We ran r2SCAN+rVV10 with HSE06 band edges on Ge on P's site in AsP (space group C2/m) (remark: further charges may be stable) and found that its unpaired electrons (charge +1) is 0.00 and its unpaired electrons (charge 0) is 1.